Simulation summary

r2SCAN+rVV10 predicts that the polar Pca2₁ phase of Hf0.5Zr0.5O2 with 6.25 cat.% Er and compensating vacancies on 1.56% of O sites (film orientation (001), +2% biaxial strain, Hf15Zr15Er2O63 simulation cell, one quasi-random structure) has an O effective coordination number of 3.3 and an average bond distance of O to its bonded neighbors of 2.152 Å.
r2SCAN+rVV10 gives polar orthorhombic (Pca21) HfO2 with La on 3.12% of the cation sites and Ta on 3.12% of the cation sites (stress-free, one quasi-random Hf30LaTaO64 cell) an O effective coordination number of 3.4 and an average bond distance of O to its bonded neighbors of 2.130 Å.
r2SCAN+rVV10 gives polar orthorhombic (Pca21) Hf0.5Zr0.5O2 with Si on 6.25% of the cation sites ((001) film at -3% biaxial strain, one quasi-random Hf15Zr15Si2O64 cell) an O effective coordination number of 3.1 and an average bond distance of O to its bonded neighbors of 2.067 Å.
r2SCAN+rVV10 gives antipolar orthorhombic (Pbca) Hf0.5Zr0.5O2 with Nb on 12.5% of the cation sites and charge-compensating vacancies on 3.12% of the cation sites (σ = 0, single SQS configuration, Zr14Hf13Nb4O64) an O effective coordination number of 3.3 and an average bond distance of O to its bonded neighbors of 2.118 Å.
r2SCAN+rVV10 predicts that polar o-HfO2 co-doped on the cation sublattice with Lu (3.12%) and Nb (3.12%) (σ = 0, single SQS configuration, Hf30LuNbO64) has an O effective coordination number of 3.4 and an average bond distance of O to its bonded neighbors of 2.129 Å.
r2SCAN+rVV10 predicts that the tetragonal (P42/nmc) phase of Hf0.5Zr0.5O2 doped with Sb on 12.5% of cation sites, with 3.12% of the O sites vacant for charge compensation (σ = 0, single SQS configuration, Hf14Zr14Sb4O62) (remark: the tetragonal cell is distorted, and is tetragonal only on average) has an O effective coordination number of 3.2 and an average bond distance of O to its bonded neighbors of 2.135 Å.
r2SCAN+rVV10 predicts that titanium-doped Hf0.5Zr0.5O2, monoclinic P21/c polymorph, 37.5% cation-site doping (σ = 0, single SQS configuration, Ti12Hf10Zr10O64) has an O effective coordination number of 3.3 and an average bond distance of O to its bonded neighbors of 2.072 Å.
r2SCAN+rVV10 predicts that monoclinic (P21/c) ZrO2 with La on 6.25% of the cation sites, Ce on 3.12% of the cation sites and compensating vacancies on 1.56% of the O sites (stress-free, one quasi-random Zr29La2CeO63 cell) has an O effective coordination number of 3.3 and an average bond distance of O to its bonded neighbors of 2.153 Å.
r2SCAN+rVV10 predicts that monoclinic HfO2 (P21/c) alloyed with La and Nb at 6.25% and 6.25% of the metal sites, respectively (σ = 0, single SQS configuration, Hf28La2Nb2O64) has an O effective coordination number of 3.3 and an average bond distance of O to its bonded neighbors of 2.129 Å.
r2SCAN+rVV10 gives the polar Pca2₁ phase of Hf0.5Zr0.5O2 with 3.12 cat.% Ca and compensating vacancies on 1.56% of O sites (lattice-matched to the polar phase's (111) plane under +2% biaxial strain, own minimum-energy orientation, cation disorder from a single Zr16Hf15CaO63 SQS) an O effective coordination number of 3.3 and an average bond distance of O to its bonded neighbors of 2.147 Å.
r2SCAN+rVV10 gives the polar Pca2₁ phase of Hf0.5Zr0.5O2 with 3.12 cat.% Mg and compensating vacancies on 1.56% of O sites (film orientation (111), 0% biaxial strain, Zr16Hf15MgO63 simulation cell, one quasi-random structure) an O effective coordination number of 3.4 and an average bond distance of O to its bonded neighbors of 2.135 Å.
r2SCAN+rVV10 gives tetragonal (P42/nmc) Hf0.5Zr0.5O2 with Ba on 3.12% of the cation sites and compensating vacancies on 1.56% of the O sites (clamped to the polar phase's (111) plane at 0% biaxial strain, in its own lowest orientation, one quasi-random Zr16Hf15BaO63 cell) (remark: the tetragonal cell is distorted, and is tetragonal only on average) an O effective coordination number of 3.4 and an average bond distance of O to its bonded neighbors of 2.150 Å.
r2SCAN+rVV10 predicts that Mn-doped m-Hf0.5Zr0.5O2 (P21/c), 6.25 cat% Mn, with 3.12% compensating O vacancies (σ = 0, single SQS configuration, Hf15Zr15Mn2O62) has an O effective coordination number of 3.4 and an average bond distance of O to its bonded neighbors of 2.130 Å.
r2SCAN+rVV10 predicts that the tetragonal (P42/nmc) phase of Hf0.5Zr0.5O2 doped with Fe on 6.25% of cation sites, with 1.56% of the O sites vacant for charge compensation (σ = 0, single SQS configuration, Hf15Zr15Fe2O63) has an O effective coordination number of 3.3 and an average bond distance of O to its bonded neighbors of 2.127 Å.
r2SCAN+rVV10 predicts that polar orthorhombic (Pca21) Hf0.5Zr0.5O2 with Ti on 12.5% of the cation sites ((001) film at 0% biaxial strain, one quasi-random Hf14Zr14Ti4O64 cell) has an O effective coordination number of 3.3 and an average bond distance of O to its bonded neighbors of 2.113 Å.
r2SCAN+rVV10 predicts that wurtzite AlN with Zn on 2.08% of the cation sites and O on 2.08% of the anion sites (stress-free, one quasi-random Al47ZnN47O cell) has an O effective coordination number of 3.4 and an average bond distance of O to its bonded neighbors of 1.895 Å.